First-principles data

hexagonal Sc3Zr3IrTe2 (scandium zirconium iridium telluride) (P-62m, hexagonal), 193Ir Mössbauer parameters by r²SCAN => isomer shift against Ir metal (Ir) 2.71 mm/s
hexagonal intermetallic Mg3RuIr2Sn3 (P-62m, hexagonal), 193Ir Mössbauer parameters by r²SCAN => isomer shift against Ir metal (Ir) -0.20 mm/s
orthorhombic intermetallic Sr3Ir2Sn2 (Pbcm, orthorhombic), 193Ir Mössbauer parameters by r²SCAN => isomer shift against Ir metal (Ir) 0.30 mm/s
hexagonal Ir2B (iridium boride) (P63/mmc, hexagonal), 193Ir Mössbauer parameters by r²SCAN => isomer shift against Ir metal (Ir) -0.36 mm/s
monoclinic La2IrSi2 (lanthanum iridium silicide) (C2/m, monoclinic), 193Ir Mössbauer parameters by r²SCAN => isomer shift against Ir metal (Ir) 1.07 mm/s
MnIrPdAl (I-4m2), 193Ir Mössbauer spectrum by r²SCAN => isomer shift against Ir metal (Ir) 0.02 mm/s
rhombohedral MgIr3Si7 (magnesium iridium silicide) (R-3c, rhombohedral), 193Ir Mössbauer parameters by r²SCAN => isomer shift against Ir metal (Ir) 0.58 mm/s
orthorhombic intermetallic Nb2IrGa (Pmmm, orthorhombic), 193Ir Mössbauer parameters by r²SCAN => isomer shift against Ir metal (Ir) 0.79 mm/s
VIrPd2 (Ama2), 193Ir Mössbauer spectrum by r²SCAN => isomer shift against Ir metal (Ir) 0.76 mm/s
tetragonal intermetallic Ta2NiIr (P4/mmm, tetragonal), 193Ir Mössbauer parameters by r²SCAN => isomer shift against Ir metal (Ir) 1.50 mm/s
tetragonal intermetallic LaIrPdSn2 (P4/nmm, tetragonal), 193Ir Mössbauer parameters by r²SCAN => isomer shift against Ir metal (Ir) -0.77 mm/s
LaIrAl4 (Cmcm), 193Ir Mössbauer spectrum by r²SCAN => isomer shift against Ir metal (Ir) 1.14 mm/s
tetragonal RhSnIrO6 (rhodium tin iridium oxide) (P42nm, tetragonal), 193Ir Mössbauer parameters by r²SCAN => isomer shift against Ir metal (Ir) -0.51 mm/s
tetragonal intermetallic MgIrGa (I4mm, tetragonal), 193Ir Mössbauer parameters by r²SCAN => isomer shift against Ir metal (Ir) -0.61 mm/s
tetragonal intermetallic HfRhIrGa (I-4m2, tetragonal), 193Ir Mössbauer parameters by r²SCAN => isomer shift against Ir metal (Ir) 0.23 mm/s
cubic Ti3IrN (titanium iridium nitride) (Pm-3m, cubic), 193Ir Mössbauer parameters by r²SCAN => isomer shift against Ir metal (Ir) 1.20 mm/s, quadrupole splitting (Ir) 0.00 mm/s
trigonal intermetallic CoRhIr (P3m1, trigonal), 193Ir Mössbauer parameters by r²SCAN => isomer shift against Ir metal (Ir) 0.60 mm/s
cubic intermetallic HfTiCoIr (F-43m, cubic), 193Ir Mössbauer parameters by r²SCAN => isomer shift against Ir metal (Ir) 2.11 mm/s, quadrupole splitting (Ir) 0.00 mm/s
trigonal LiMgIrCl6 (lithium magnesium iridium chloride) (P-31c, trigonal), 193Ir Mössbauer parameters by r²SCAN => isomer shift against Ir metal (Ir) -2.07 mm/s
orthorhombic intermetallic YHfIr (Pnma, orthorhombic), 193Ir Mössbauer parameters by r²SCAN => isomer shift against Ir metal (Ir) 2.37 mm/s
Ho5Ir4Si10 (P4/mbm), 193Ir Mössbauer spectrum by r²SCAN => isomer shift against Ir metal (Ir) 0.54 mm/s
Ca2IrSi (Amm2), 193Ir Mössbauer spectrum by r²SCAN => isomer shift against Ir metal (Ir) 1.51 mm/s
orthorhombic intermetallic MgIrAl2 (Cmcm, orthorhombic), 193Ir Mössbauer parameters by r²SCAN => isomer shift against Ir metal (Ir) 1.28 mm/s
AcGeIrO6 (P-31c), 193Ir Mössbauer spectrum by r²SCAN => isomer shift against Ir metal (Ir) -0.06 mm/s